First-principles data

Ru4Ir5 (space group #139)
functional: r2SCAN meta-GGA
ħω_p (intraband, unscreened): 8.00 eV
smallest principal Drude plasma energy ħω_p: 7.76 eV
LSPR quality factor −ε′/ε″ (λ = 633 nm): 0.57
solar absorptance of an opaque sample: 21 %
fraction of daylight transmitted by a 10-nm-thick film: 8 %
hyperbolic window width: 0.00 eV

Ti4Mo (space group #87)
functional: r2SCAN meta-GGA
mean Bader basin volume V_Bader of Ti: 14.7 Å^3
mean Bader basin volume V_Bader of Mo: 25.3 Å^3

Sc2SiSb (space group #63)
functional: r2SCAN meta-GGA
average imaginary part of the interband relative permittivity (800–2500 nm): 23

C2HCsN8 (space group #7)
functional: r²SCAN+rVV10
electron m* (∥ a): 2.9 m0
effective mass of electrons along the crystallographic b axis: 6.9 m0

BaSrAl2Ge2 (space group #164)
functional: r2SCAN meta-GGA
n(Ba 5p) per atom summed over filled states: 6.0
barycentre of the filled part of the Ba 5p band referenced to the Fermi energy: -13.90 eV
n(Al 3p) per atom summed over filled states: 2.5
barycentre of the filled part of the Al 3p band referenced to the Fermi energy: -3.21 eV
n(Ge 4s) per atom summed over filled states: 1.3
barycentre of the filled part of the Ge 4s band referenced to the Fermi energy: -9.27 eV

BaSr3Al8 (space group P3m1)
functional: r2SCAN meta-GGA
ρ × λ (worst axis): 23.7 ×10⁻¹⁶ Ω m²

NiSeO2 (space group #5)
functional: r²SCAN+U+rVV10 shifted to the HSE06 gap
calculated absorption onset relative to the band gap: 0.41 eV
photon energy hν at the 10 per micron onset of direct absorption: 2.58 eV
direct absorption coefficient at 589 nm: 0.00 per μm
limiting efficiency of a 0.5-micrometre-thick solar cell based on the direct absorption spectrum: 10.9 %

Ni2Pd6Zn (space group Fmmm)
functional: r2SCAN meta-GGA
main component V_zz of the EFG tensor at Ni: 4.55 ×10²¹ V/m²
EFG asymmetry (Ni): 0.21
abs(C_Q) for Ni: 17.8 MHz
position of the highest-frequency peak in the nickel NQR spectrum: 8.97 MHz
main component V_zz of the EFG tensor at Zn: -0.97 ×10²¹ V/m²
EFG asymmetry (Zn): 0.08